Simulation summary

When TaTi2Se6 in C2/m (-3.6% biaxial strain in the (001) plane) is calculated with BEEF-vdW, the volume is 23.8 Å³ per atom.
When TiNiPt2AlGa in Pmm2 (Pmm2 order with 100% unlike pairs) is calculated with PBEsol, the volume is 14.0 Å³ per atom.
We ran MACE-MPA-0+D3(BJ) (machine-learned potential) on NbOBrI<sub>2</sub> in C2/m, no. 12 (biaxial ε<sub>∥</sub> = -1%, (010) plane) and found that its volume is 29.0 Å³ per atom.
We ran HSE06 on the silver bromide AgBr<sub>3</sub> in R-3m, no. 166 and found that its calculated smallest direct gap is 1.253 eV.